First-principles data

Crystal & Symmetry & Case & Method & Incompressibility [GPa] & expt. \\
\hline
trigonal BaSn$_2$S$_2$ & P$\bar{3}$m1, #164 & - & r2SCAN+rVV10 & 39 & - \\
orthorhombic copper aluminum disulfide & Pmc2$_1$, #26 & - & r2SCAN & 88 & CuAlS2 (chalcopyrite, I-42d): bulk modulus 99 GPa \\
trigonal Zn$_9$Be$_2$Mn$_2$As$_2$Te$_{10}$ & P3m1, #156 & - & r2SCAN+rVV10 & 55 & - \\
tetragonal MnPt$_2$ & P4/mmm, #123 & - & r2SCAN & 209 & - \\
Zr3V2CrAs3 & I4/mmm & - & PBEsol & 165 & - \\
cubic Ti$_7$TaC$_8$ & Fm$\bar{3}$m, #225 & - & r2SCAN & 273 & - \\
trigonal La$_3$SnTe$_2$ & P$\bar{3}$m1, #164 & - & r2SCAN & 51 & - \\
rhombohedral FeRhO$_3$ & R$\bar{3}$, #148 & - & r2SCAN+U & 225 & - \\
antiperovskite Mn$_3$ZnN & Pm$\bar{3}$m, #221 & - & r2SCAN & 132 & - \\
monoclinic AgNi$_3$Fe$_2$O$_4$(BO$_3$)$_2$ & P2$_1$/c, #14 & - & r2SCAN+U & 176 & - \\
2H-barium nickelate & P6$_3$/mmc, #194 & - & r2SCAN & 99 & - \\
SrAg2O2 & I41/amd & - & r2SCAN & 72 & - \\
TiWO4 & P-1 & no spin & r2SCAN & 233 & - \\
Zr3TiB8 & Pmmm & - & r2SCAN & 246 & - \\
tetragonal KCuMnS$_2$ & I$\bar{4}$m2, #119 & - & r2SCAN & 38 & - \\
monoclinic sodium gallium hydride & P2$_1$/c, #14 & - & r2SCAN & 32 & - \\